[DFT-r2SCAN] Sc7InN8 (space group Pmmm, #47), Si incorporated on the N sublattice (Si(N)) (site 2 of 5), site fraction 1/16 (remark: doubtful): net spin moment of the cell = 0.375 μB, largest spin moment on one atom = 0.110 μB
[r2SCAN+rVV10] MgVO3 (space group Cmcm, #63), Ca incorporated on the Mg sublattice (Ca(Mg)), site fraction 1/6: net spin moment of the cell = 6 μB, largest spin moment on one atom = 0.793 μB
[rVV10] WMoSTe3 (space group P3m1, #156), P incorporated on the S sublattice (P(S)) (next to 3 Mo), site fraction 1/6 (remark: doubtful): net spin moment of the cell = 0.440 μB, largest spin moment on one atom = 0.088 μB
[DFT-PBEsol] ThFeH6 (space group R-3m, #166), Y incorporated on the Th sublattice (Y(Th)), site fraction 1/4: net spin moment of the cell = 1 μB, largest spin moment on one atom = 0.371 μB
[DFT (LDA)] HInO2 (space group P213), neutral H vacancy, 64-atom cell: net spin moment of the cell = 1 μB, largest spin moment on one atom = 0.535 μB
[DFT-r2SCAN] beryllium telluride (space group F-43m, #216), Ru incorporated on the Be sublattice (Ru(Be)), site fraction 1/27: net spin moment of the cell = 2 μB, largest spin moment on one atom = 1.390 μB
[r2SCAN+rVV10] RbMgCrF6 (space group P312, #149), Ni incorporated on the Cr sublattice (Ni(Cr)), site fraction 1/6 (remark: doubtful: the moment doesn't fit the electron count, so bands are partly filled on this k-mesh): net spin moment of the cell = 16.79 μB, largest spin moment on one atom = 2.501 μB
[r2SCAN+rVV10] RbScCr2O8 (space group C2/m, #12), F incorporated on the O sublattice (F(O)) (site 1 of 3), site fraction 1/24: net spin moment of the cell = 1 μB, largest spin moment on one atom = 0.784 μB
[DFT-PBEsol] Cd4MnS5 (space group I-4, #82), I incorporated on the S sublattice (I(S)) (next to 3 Cd and 1 Mn), site fraction 1/15 (remark: doubtful: the moment doesn't fit the electron count, so bands are partly filled on this k-mesh): net spin moment of the cell = 14.65 μB, largest spin moment on one atom = 4.084 μB
[DFT-HSE06] Ag2HgSnSe4 (space group Pmn21), Fe substituting for Ag, 1 in 8: net spin moment of the cell = 5 μB, largest spin moment on one atom = 3.762 μB
[r2SCAN+rVV10] YAG (YAG), Zr incorporated on the Y sublattice (Zr(Y)), site fraction 1/12: net spin moment of the cell = 1 μB, largest spin moment on one atom = 0.451 μB
[r2SCAN+SOC] YScN2 (space group Pmmm, #47), neutral Sc monovacancy (V(Sc)) (site 2 of 2), cell size N_atoms = 24 (remark: doubtful: the moment doesn't fit the electron count, so bands are partly filled on this k-mesh): net spin moment of the cell = 2.728 μB, largest spin moment on one atom = 0.339 μB, largest orbital moment on one atom, in size = 0.001 μB
[DFT-PBEsol] Na3Tl2Br5 (space group C2/m, #12), neutral Br monovacancy (V(Br)) (4-fold site), cell size N_atoms = 30: net spin moment of the cell = 1 μB, largest spin moment on one atom = 0.098 μB
[DFT-r2SCAN] ZnInGaSe3Te (space group P1, #1), neutral Ga-on-Te antisite defect (Ga(Te)), cell size N_atoms = 35: net spin moment of the cell = 1 μB, largest spin moment on one atom = 0.155 μB
[LC-ωPBE] geikielite (magnesium titanate) (space group R-3, #148), Ag incorporated on the Ti sublattice (Ag(Ti)), site fraction 1/8: net spin moment of the cell = 1 μB, largest spin moment on one atom = 0.449 μB
[r2SCAN+D3(BJ)-ATM] CaCu2GeS4 (space group I-42m, #121), Cl incorporated on the S sublattice (Cl(S)), site fraction 1/16: net spin moment of the cell = 1 μB, largest spin moment on one atom = 0.176 μB
[r2SCAN+rVV10] Rb2AgCl7 (space group C2/m, #12), neutral Cl monovacancy (V(Cl)) (next to 2 Cl), cell size N_atoms = 40: net spin moment of the cell = 1 μB, largest spin moment on one atom = 0.451 μB
[DFT-PBEsol] Cs2TlTiBr6 (space group I4/mmm, #139): net spin moment of the cell = 3 μB, largest spin moment on one atom = 0.870 μB
[LDA+U] RbNiC2N2Br (space group I4/mmm, #139), neutral Ni monovacancy (V(Ni)) (next to 4 N), cell size N_atoms = 28 (remark: doubtful: the moment doesn't fit the electron count, so bands are partly filled on this k-mesh): net spin moment of the cell = 2.772 μB, largest spin moment on one atom = 1.690 μB
[AM05] Hf3Ge3N8 (space group C2, #5), Ga incorporated on the Ge sublattice (Ga(Ge)) (site 1 of 2), site fraction 1/6: net spin moment of the cell = 0.984 μB, largest spin moment on one atom = 0.139 μB
[DFT-r2SCAN] BeCd4Se5 (space group I-4), As substituting for Se (next to 4 Cd), 1 in 15: net spin moment of the cell = 0.999 μB, largest spin moment on one atom = 0.314 μB
[optB86b-vdW] SrAsH (space group R3m, #160), neutral H monovacancy (V(H)), cell size N_atoms = 48 (remark: doubtful): net spin moment of the cell = 0.498 μB, largest spin moment on one atom = 0.098 μB
[DFT-r2SCAN] RbAgO2 (space group Cmcm, #63), P incorporated on the O sublattice (P(O)), site fraction 1/16: net spin moment of the cell = 1 μB, largest spin moment on one atom = 0.446 μB
[SOGGA] Mn3Al9Si (space group P6_3/mmc, #194), Mo incorporated on the Mn sublattice (Mo(Mn)), site fraction 1/6 (remark: doubtful: the moment doesn't fit the electron count, so bands are partly filled on this k-mesh): net spin moment of the cell = 4.117 μB, largest spin moment on one atom = 1.088 μB